Simulation summary

## triclinic PbC2O4 (space group P-1, triclinic)
r2SCAN+rVV10 shifted to the HSE06 gap results
refractive index at 589 nm at 32° to the c axis: 1.82
refractive index at 589 nm in a direction 19° from the a axis: 1.94
index of refraction at 12° to the b-axis for a wavelength of 589 nm: 2.03

## tetragonal SrCaSb (space group I4/mmm, tetragonal)
r2SCAN+rVV10 shifted to the HSE06 gap results
index of refraction at 589 nm for light polarized perpendicular to the c-axis: 2.95
refractive index for 589 nm light polarised parallel to the c-axis: 2.06

## monoclinic Ca2SnRuO6 (space group P21/c, monoclinic)
r2SCAN shifted to the HSE06 gap results
refractive index (589 nm, nearly ⊥ ab plane): 2.46
refractive index at 589 nm in a direction 3° from the a axis: 2.80
refractive index n_b at 589 nm: 3.58

## triclinic In2CrF5 (space group P-1, triclinic)
r2SCAN+U shifted to the HSE06 gap results
refractive index (589 nm, nearly ⊥ ab plane): 2.08
refractive index at 589 nm in a direction 39° from the a axis: 2.18
index of refraction at 30° to the b-axis for a wavelength of 589 nm: 2.43